DFT results

- Cs$_{13}$LiMgGe$_{16}$ (space group P2$_1$/c), (100) facet: DFT-r2SCAN (remark: perhaps lowered by a distortion) surface energy σ 0.23 J/m2
- Y$_{11}$CuGa$_{20}$O$_{48}$ (space group C2): r2SCANh volume 11.5 Å³ per atom
- Zn$_{14}$AuHf$_{13}$O$_{42}$ (space group P1): DFT-HSE06 calculated band gap E$_g$ 2.05 eV
- AgHgCd$_2$InTeS$_4$ (space group P1), neutral Ag vacancy (VAg): r2SCAN+rVV10 change in total cell magnetization due to one vacancy 0.00 Bohr magnetons
- GdYFeSc$_3$O$_6$(O$_2$)$_3$ (space group P1): DFT-r2SCAN (remark: the magnetic order is undecided) total magnetic moment per atom 0.11 μ_B/atom
- ordered Ba$_{0.5}$Sr$_{0.5}$AlGeN$_3$ (space group P2$_1$): DFT-HSE06 calculated minimum direct energy gap 4.20 eV, calculated E$_{gap}$ with SO coupling 4.18 eV, ρ 5.26 g cm⁻³, energy relative to the most stable decomposition products 18 meV/atom
- Ga2Nb5N4 (space group P-6m2): DFT-r2SCAN calculated band gap E$_g$ 0.00 eV
- zinc germanium diphosphide (space group Pna2$_1$): DFT-r2SCAN total magnetic moment per atom 0.00 μ_B/atom
- Ti2Ir (space group I4/mmm), (101) surface: DFT-r2SCAN E$_{vac}$ − E$_F$ 3.27 eV
- Pb$_2$Sc$_8$N$_7$ (space group P6$_3$/mmc): r2SCAN+rVV10 total magnetic moment per atom 0.00 μ_B/atom
- Mg$_3$ScN$_3$ (space group R-3): DFT-r2SCAN ΔE$_f$ -1.09 eV atom⁻¹
- Sc$_5$Hg$_2$B$_8$ (space group Immm), (001) facet: DFT-r2SCAN E$_{vac}$ − E$_F$ 4.43 eV
- MgRe$_2$N$_4$ (space group P6$_3$/mmc): r2SCAN, harmonic r2SCAN-calculated lowest optical vibrational frequency at Γ (minus sign for imaginary modes) 21 1/cm, maximum Γ-point phonon frequency ω$_{max}$ (r²SCAN, no non-analytic term correction) 890 1/cm, ω$_{min}$ at cell-doubling q-points (r2SCAN, negative if imaginary) 14 1/cm, wavenumber of the largest imaginary mode at the r²SCAN level (written as negative, 0 if absent) 0 1/cm, maximum phonon wavenumber at the r2SCAN level 890 1/cm, phonon DOS centroid (r2SCAN) 463 1/cm
- Ni2ZnSi (space group Fm-3m), interstitial H: DFT-r2SCAN (remark: in a cell of 16 atoms) E$_b$ of one added H atom -1.19 eV, partial atomic volume of a single added H atom 5.1 Å³
- calcium monoaluminate (space group Fd-3m): DFT-r2SCAN compression modulus 178 GPa
- Sc$_2$Zr$_3$Hg$_4$B$_8$ (space group P-3m1): DFT-r2SCAN volume 13.8 Å³ per atom
- Pd$_6$Au$_3$In (space group R-3m), (0001) facet: DFT-r2SCAN surface energy σ 1.09 J/m2
- Bi$_2$MoO$_6$ (space group P-42$_1$m): DFT-HSE06 calculated minimum direct energy gap 3.28 eV
- Zn3Ta4O13 (space group P-1), (011) surface: DFT-r2SCAN surface energy σ 0.78 J/m2
- Pb$_7$Hf$_3$O$_{20}$ (space group Cmmm): r2SCAN+rVV10 ρ 9.46 g cm⁻³, cohesive energy 5.13 eV atom⁻¹
- Heusler Ru$_2$VGa: DFT-r2SCAN rms Fermi velocity 4.16 10⁵ m/s, ħω_p,a 2.13 eV, plasma energy along the b direction 2.13 eV, ω$_p$ (E ∥ c) 2.13 eV
- Pd$_2$S$_3$ (space group Pmmn), H interstitial (H$_{i}$): the study of a defect (r2SCAN+rVV10, against HSE06's band edges) defect formation energy at mid-gap under the most favorable growth conditions 1.53 eV
- ordered Mg$_{0.8}$Cd$_{0.2}$Te (space group P2$_1$): DFT-HSE06 calculated minimum direct energy gap 2.99 eV, calculated E$_{gap}$ with SO coupling 2.70 eV
- Nb$_7$VO$_{20}$ (space group Immm): DFT-PBEsol volume 13.8 Å³ per atom